formula & symmetry & functional & remark & energy of formation [eV/atom] \\
\hline
Pd5Ni2Sb & I4/mmm & OFR2 & doubtful: it includes the strain energy of another functional's geometry & -0.15 \\
In1 S2 Sb1 & P4/mmm & RPA@r2SCAN & - & -0.28 \\